First-principles data

We ran PBE+D3(BJ) on Ga substituting for Hg (next to 1 S and 3 Te) in Hg2STe in P3m1 (1 in 18) and found that its substitution energy is -0.7 eV.

We ran r2SCAN+rVV10 on antimony replacing tungsten (Sb<sub>W</sub>) in WMoS<sub>3</sub>Te in P3m1, No. 156 (site fraction 1/4) (remark: doubtful: it includes the strain energy of another functional's geometry) and found that its substitution energy is 4.5 eV.

We ran MACE-MPA-0+D3(BJ) (machine-learned potential) on phosphorus replacing sulfur (P<sub>S</sub>) (site 3 of 3) in HfZrSe<sub>3</sub>S<sub>3</sub> in Pm, No. 6 (site fraction 1/12) and found that its substitution energy is 1.8 eV.

When Mn substituting for Si in zinc-blende SiGe in F-43m (1 in 16) is calculated with SevenNet-0 (machine-learned potential), the substitution energy is 1.4 eV.

We ran MACE-MPA-0 (machine-learned potential) on B substituting for C in Hf2CN in P-1 (1 in 8) and found that its substitution energy is 1.3 eV.

We ran GGA-PBE on sulfur replacing selenium (S<sub>Se</sub>) (site 2 of 3) in Ga<sub>4</sub>TeSe<sub>3</sub> in P3m1, No. 156 (site fraction 1/12) (remark: doubtful: it includes the strain energy of another functional's geometry) and found that its substitution energy is 0.0 eV.

We ran r²SCAN on boron replacing silicon (B<sub>Si</sub>) (site 3 of 4) in SiC (carborundum) in Cm, No. 8 (site fraction 1/16) and found that its substitution energy is 1.9 eV.

We ran PET-OMat-S (machine-learned potential) on arsenic replacing tellurium (As<sub>Te</sub>) in Pb<sub>3</sub>S<sub>2</sub>Te in P-3m1, No. 164 (site fraction 1/4) and found that its substitution energy is 1.2 eV.

When molybdenum replacing tantalum (Mo<sub>Ta</sub>) in C15 Laves phase TaV<sub>2</sub> (site fraction 1/8) is calculated with r²SCAN, the substitution energy is 0.0 eV.

When Sb substituting for Ge in GeSi3C3Sn in P3m1 (1 in 4) is calculated with GGA-PBE (remark: doubtful), the substitution energy is 1.2 eV.

We ran PET-OMAD-S (machine-learned potential) on selenium replacing phosphorus (Se<sub>P</sub>) (site 2 of 3) in Zn<sub>3</sub>PbSn<sub>2</sub>P<sub>6</sub> in P-4m2, No. 115 (site fraction 1/12) and found that its substitution energy is -0.2 eV.

When hydrogen replacing carbon (H<sub>C</sub>) in CSi<sub>7</sub> in R3m, No. 160 (site fraction 1/4) is calculated with GGA-PBEsol, the substitution energy is -1.4 eV.

We ran r²SCAN on tantalum replacing gallium (Ta<sub>Ga</sub>) in wurtzite gallium mononitride in P6<sub>3</sub>mc, No. 186 ((0001)-oriented, in-plane biaxial strain of +0.75%, 1 of 18 sites doped) (remark: doubtful: it includes the strain energy of another functional's geometry) and found that its substitution energy is 2.4 eV.

We ran GGA-PBE on selenium replacing bromine (Se<sub>Br</sub>) in AuBr (aurous bromide) in Fddd, No. 70 ((110)-oriented, in-plane biaxial strain of +2%, 1 of 16 sites doped) and found that its substitution energy is 0.9 eV.

When C substituting for P in K4PCl in R-3m (1 in 4) is calculated with PBE+D4 (remark: doubtful: it includes the strain energy of another functional's geometry), the substitution energy is 5.7 eV.

When silicon replacing aluminum (Si<sub>Al</sub>) (site 2 of 3) in Ga<sub>5</sub>Al<sub>3</sub>Se<sub>8</sub> in P3m1, No. 156 (site fraction 1/12) is calculated with PBE+D3(BJ), the substitution energy is 2.0 eV.

When Cl substituting for Ga (next to 2 Ge) in Ga13Ge2 in R-3m (1 in 26) is calculated with WC (remark: doubtful: it includes the strain energy of another functional's geometry), the substitution energy is -1.1 eV.

When zirconium replacing indium (Zr<sub>In</sub>) (site 1 of 2) in Y<sub>2</sub>Sc<sub>3</sub>In<sub>2</sub>N<sub>7</sub> in Imm2, No. 44 (site fraction 1/4) is calculated with MACE-MPA-0+D3(BJ) (machine-learned potential), the substitution energy is -4.5 eV.

When vanadium replacing tantalum (next to 4 Fe and 4 Ta) in Ta<sub>3</sub>Fe in Fm-3m, No. 225 (site fraction 1/24) is calculated with GGA-PBE (remark: doubtful: it includes the strain energy of another functional's geometry), the substitution energy is 0.2 eV.

When N substituting for O (next to 1 Al, 1 Cd and 2 In) in CdInAlO4 in Imma (1 in 16) is calculated with GGA-PBE, the substitution energy is 5.0 eV.

When phosphorus replacing oxygen (P<sub>O</sub>) in Föppl-structure dilithium peroxide (site fraction 1/16) is calculated with revPBE+D3(BJ) (remark: doubtful: it includes the strain energy of another functional's geometry), the substitution energy is 3.7 eV.

When magnesium replacing gallium (Mg<sub>Ga</sub>) (site 2 of 4) in Ga<sub>4</sub>N<sub>3</sub>P in P3m1, No. 156 (site fraction 1/16) is calculated with GGA-PBEsol, the substitution energy is -1.2 eV.

When arsenic replacing nitrogen (As<sub>N</sub>) (next to 6 Ta) in TaWN<sub>2</sub> in Pmm2, No. 25 (site fraction 1/12) is calculated with r2SCAN+D3(BJ) (remark: doubtful: it includes the strain energy of another functional's geometry), the substitution energy is 5.1 eV.

When lithium replacing zinc (Li<sub>Zn</sub>) in MgCdZnO<sub>3</sub> in Cm, No. 8 (site fraction 1/6) is calculated with r2SCAN+rVV10 (remark: doubtful: it includes the strain energy of another functional's geometry), the substitution energy is 1.3 eV.